First-principles data

Q: What does LDA give for intermetallic OsPb in No. 198?
A: The formation enthalpy is 1.0 eV atom⁻¹.

Task: estimate the rigid-ion Morse (force field) result for Ge<sub>2</sub>O<sub>6</sub>Sn in No. 21.
Answer: volume 19 Å³ per atom

Q: What does PBE+D3(BJ) give for niobium tungsten selenide (NbWSe<sub>4</sub>) in No. 164?
A: The formation enthalpy is -0.7 eV atom⁻¹.

Q: What does MACE-MPA-0 (machine-learned potential) give for Pb5STe4 in R3m?
A: The formation enthalpy is -0.3 eV atom⁻¹.

Q: What does GGA-PBEsol give for BST50 in No. 225 (remark: doubtful: the cells may differ in a second way, such as a distortion that only some of them made, so their differences needn't come from the stated change)?
A: The ΔE vs. Amm2 order is 7.183 meV atom⁻¹.

Q: What does MACE-MPA-0 (machine-learned potential) give for scheelite-type KTcO4 in I41/a (at 12 GPa) (remark: without LO-TO splitting)?
A: The ω<sub>max</sub>(Γ) is 932 cm-1.

Q: What does r²SCAN give for CNNbTi in No. 160?
A: The volume is 10 Å³ per atom.

Task: estimate the CHGNet 0.3.0 (machine-learned potential) result for intermetallic HfWCo in No. 69 (-1.5% biaxial strain parallel to (100)).
Answer: volume 15 Å³ per atom

Task: estimate the GFN1-xTB (tight binding) result for gallium indium phosphide (Ga<sub>2</sub>InP<sub>3</sub>) in No. 156 (-0.75% biaxial strain parallel to (0001)).
Answer: volume 23 Å³ per atom

Task: estimate the PET-OMat-S (machine-learned potential) result for hcp rhenium (+3% biaxial strain parallel to (11-20)).
Answer: frequency of the lowest Γ-point optical mode (negative values denote imaginary frequencies) 81.94 cm-1

Q: What does GGA-PBE give for silica in No. 46 (+1.5% shear, axes [001] and [100])?
A: The average nearest-neighbor distance ⟨d<sub>NN</sub>⟩ is 1.631 Å, the smallest first-neighbour distance of silicon is 1.625 Å and the largest Si–ligand distance in the first coordination shell is 1.641 Å.

Q: What does PBE+D3(BJ) give for As<sub>2</sub>Ga<sub>4</sub>PSb in No. 6 (remark: doubtful: it includes the strain energy of another functional's geometry)?
A: The formation enthalpy is -0.2 eV atom⁻¹.